We ran r2SCAN+U+rVV10 on CdCl2-type NiCl$_{2}$ (R$\bar{3}$m, No. 166) and found that its formation energy is -1.04 eV/atom. In experiments on NiCl2 (R-3m), the formation enthalpy is -305.5 kJ/mol (CdCl2 type).

We ran r2SCAN+rVV10 on TlCs$_{3}$F$_{4}$ (I4/mmm, No. 139) and found that its formation energy is -2.63 eV/atom.

We ran r2SCAN on VFeNiO$_{4}$ (Imma, No. 74) and found that its formation energy is -1.93 eV/atom.

We ran HSEsol on CsTlCd2Br6 (Fm-3m) and found that its formation energy is -1.14 eV/atom.

We ran r2SCAN on CoCsS$_{2}$ (Cmce, No. 64) and found that its formation energy is -0.84 eV/atom.

When Sc$_{2}$O$_{2}$S (P6$_{3}$/mmc, No. 194) is calculated with HSE06, the formation energy is -3.23 eV/atom. In experiments on Sc2O2S (P63/mmc), the formation enthalpy is -3.789 eV/atom (hexagonal, 298 K).

When SrFe12O19 (P63/mmc) is calculated with r2SCAN+U, the formation energy is -1.80 eV/atom.

When Ga$_{2}$BaSiTe$_{6}$ (P1, No. 1) is calculated with r2SCAN+rVV10, the formation energy is -0.66 eV/atom.

When Ni$_{3}$Na$_{2}$KO$_{6}$ (C2/m, No. 12) is calculated with r2SCAN+U, the formation energy is -1.28 eV/atom.

We ran r2SCAN+U+rVV10 on TiCl3 (C2/m) and found that its formation energy is -1.86 eV/atom. Experimentally, TiCl3 (phase not stated) has a formation enthalpy of -1.868 eV/atom (298 K, reduction equilibria).

When Co$_{2}$Cs$_{2}$O$_{5}$ (R$\bar{3}$m, No. 166) is calculated with r2SCAN+U, the formation energy is -1.18 eV/atom.

When Au$_{2}$Cu$_{5}$O$_{8}$ (Immm, No. 71) is calculated with r2SCAN, the formation energy is -0.51 eV/atom.

We ran r2SCAN on RhCaF$_{6}$ (R$\bar{3}$, No. 148) and found that its formation energy is -2.67 eV/atom.

We ran r2SCAN+rVV10 on PbLiF$_{3}$ (P6$_{3}$mc, No. 186) and found that its formation energy is -2.82 eV/atom.

We ran r2SCAN on Np$_{2}$Rb$_{2}$Cs$_{4}$O$_{9}$ (R$\bar{3}$m, No. 166) and found that its formation energy is -2.35 eV/atom.

We ran r2SCAN+rVV10 on NiAs$_{2}$O$_{6}$ (P$\bar{3}$1m, No. 162) and found that its formation energy is -1.38 eV/atom.